Computed values

* β-Si3N4(0001) (NH2: 6.0 nm⁻², NH: 6.0 nm⁻²), band of the rock of CH3 bonded to Si (the highest in wavenumber of 3 such; 3 modes per cell) at the reacting site after the step N-H* + SiMe3Cl → N-SiMe3* + HCl, cell covering 1.5 square nanometres: r2SCAN+rVV10 (remark: such values missed their lab check in r2SCAN+rVV10; the product may have lower forms) lowest harmonic normal-mode frequency within the band 847 cm-1, highest harmonic normal-mode frequency within the band 874 cm-1, harmonic wavenumber for polarization perpendicular to the surface 866 cm-1, harmonic wavenumber ν̃ probed by an in-plane electric field 856 cm-1
* α-cristobalite SiO2(101) with 4.9 single silanols per nm², band of the antisymmetric deformation of CH3 bonded to N (mixed with the umbrella of CH3 bonded to N; 8 modes per cell) at the reacting site after the step O-H* + SiMe2(NMe2)2 → O-SiMe(NMe2)2* + CH4, 1.6 nm² cell: r2SCAN+rVV10 (remark: such values missed their lab check in r2SCAN+rVV10; the product may have lower forms) lowest harmonic normal-mode frequency within the band 1459 cm-1, highest harmonic normal-mode frequency within the band 1522 cm-1, harmonic wavenumber for polarization perpendicular to the surface 1498 cm-1, harmonic wavenumber ν̃ probed by an in-plane electric field 1493 cm-1
* clean Si(111)-2×2 with adatoms, band of the antisymmetric deformation of SiH3 bonded to Si (2 modes per cell) at the reacting site after the step Si2H6(g) → Si2H5* + H* (at an adatom and the nearest rest atom (bare Si and bare Si)), 1.5 nm² cell: r2SCAN+rVV10 (remark: the product may have lower forms) lowest harmonic normal-mode frequency within the band 929 cm-1, highest harmonic normal-mode frequency within the band 938 cm-1
* hydroxylated α-Al2O3(0001), with 15.3 bridging OH per nm², band of the rock of CH3 bonded to N (mixed with the bend of OH bonded to two Al; the 2nd highest in wavenumber of 3 such; 2 modes per cell) at the reacting site after the step O-H* + SiMe2(NMe2)2 → O-SiMe2(NMe2)* + HNMe2, 1.4 nm² cell: r2SCAN+rVV10 (remark: such values missed their lab check in r2SCAN+rVV10; the product may have lower forms) lowest harmonic normal-mode frequency within the band 1156 cm-1, highest harmonic normal-mode frequency within the band 1180 cm-1
* hydroxylated (-111) surface of monoclinic HfO2 with 2.3 terminal OH/nm² and 2.3 bridging OH/nm², band of the skeletal bend at Hf bonded to F and six O (mixed with the skeletal bend at W bonded to five F and two O; Hf-O stretch of OH bonded to two Hf; the 3rd highest in wavenumber of 4 such; 2 modes per cell) at the reacting site after the step O-H* + WF6 → O-WF5* + HF, cell covering 1.3 square nanometres: r2SCAN+rVV10 (remark: such values missed their lab check in r2SCAN+rVV10; the product may have lower forms; less sure, as it couples to atoms that were held) lowest harmonic normal-mode frequency within the band 487 cm-1, highest harmonic normal-mode frequency within the band 510 cm-1, harmonic wavenumber for polarization perpendicular to the surface 490 cm-1, harmonic wavenumber ν̃ probed by an in-plane electric field 497 cm-1
* diamond(100)-(2×1), with one H on each dimer atom, band of the bend of CH bonded to three C (the lower in wavenumber of 2 such; 8 modes per cell), cell covering 1.0 square nanometres: r2SCAN+rVV10 (remark: less sure, as it couples to atoms that were held) lowest harmonic normal-mode frequency within the band 1130 cm-1, highest harmonic normal-mode frequency within the band 1155 cm-1
* Ge(100)-(2×1) with 0.5 ML OH and 0.5 ML H (one of each on every dimer, OH all on one side of the row), band of the symmetric C-H stretch of CH2 bonded to C and N (2 modes per cell) at the reacting site after the step O-H* + Hf(NEtMe)4 → O-Hf(NEtMe)3* + HNEtMe, cell covering 1.3 square nanometres: r2SCAN+rVV10 (remark: the product may have lower forms) lowest harmonic normal-mode frequency within the band 2914 cm-1, highest harmonic normal-mode frequency within the band 2920 cm-1